crystal & space group & system & functional & result & lab value \\
\hline
ZrSi5C5Sn & Cm & - & PBEsol & mass density 4.454 g cm⁻³; average nearest-neighbor distance 1.937 Å; lattice parameter along the a axis 15.21 Å; lattice parameter b 3.088 Å; unit cell dimension c 7.463 Å; β (conventional cell) 119.2 degrees & - \\
1T-SnSe2 & P-3m1 & - & HSE06@PBE & computed lowest direct band-gap energy E_dir 1.462 eV & smallest direct gap 1.97 eV (CdI2 type, single crystal, 77 K, allowed direct transitions, optical absorption edge) \\
Al2YLaS6 & R32 & under biaxial strain of -2.4% in the (0001) plane & PBEsol & ε_zz (z normal to the (0001) plane) 2.370 % & - \\
TaCr3RbO9 & Pmn21 & - & PBE+U & total magnetic moment per atom 0.43 μ_B/atom & - \\
NiB2O4F & P32 & - & PBE+U & lattice parameter along the a axis 6.783 Å; unit cell dimension c 6.093 Å & - \\
alpha-dibismuth triselenide & - & under biaxial strain of +0.8% in the (0001) plane & GFN1-xTB (tight binding) & minimum optical phonon frequency ω_min at the Γ point (imaginary modes negative) 46.01 1/cm & - \\
hcp elemental lithium & - & - & PBEsol & mass density 0.570 g cm⁻³; average nearest-neighbor distance 3.057 Å; lattice parameter along the a axis 3.060 Å; unit cell dimension c 4.990 Å; shortest interatomic distance involving Li 3.057 Å & density 0.544 g/cm³ (hcp, 78 K, X-ray diffraction), a = 3.111 Å (β (A3, hcp), below 78 K) \\
Co2RhIr & R-3m & - & PBE & total magnetic moment per atom 0.98 μ_B/atom & - \\
MnSrCO2 & Pmmm & +1% strain applied along the [100] axis & PET-OMat-S (machine-learned potential) & cell volume per atom 12.6 Å³ per atom & - \\
Al3Cu3Ir2 & P-6m2 & - & PBEsol & formation enthalpy -0.30 eV/atom & - \\
AlIn2N3 & P3m1 & under biaxial strain of +1% in the (0001) plane & PBEsol+D3 & hole effective mass (harmonic mean over directions) 0.254 mₑ; strain energy per atom 2.191 meV per atom; average in-plane stress (σ_xx + σ_yy)/2 (tensile > 0) 2.500 GPa & - \\
SnAgNi2 & Fm-3m & - & PBE & lattice parameter along the a axis 6.186 Å; mass density 9.650 g cm⁻³; average nearest-neighbor distance 2.679 Å & - \\
WCoPb2S6 & Fm-3m & at 8 GPa & AM05 & cell volume per atom 18.1 Å³ per atom & - \\
WTiO4 & Cmmm & +2.4% (001) biaxial strain, out-of-plane dimension fixed & PBE & average nearest-neighbor distance 2.019 Å; minimum first-shell coordination distance d_min of W 2.005 Å; distance from tungsten to the furthest atom in its first coordination sphere 2.041 Å & - \\
Al2Pd & Fm-3m & - & PET-MAD-S 1.6 (machine-learned potential) & minimum optical phonon frequency ω_min at the Γ point (imaginary modes negative) 233.2 1/cm & - \\
SrMnNO2 & P4/mmm & - & r2SCAN & computed bandgap energy 0.00 eV & - \\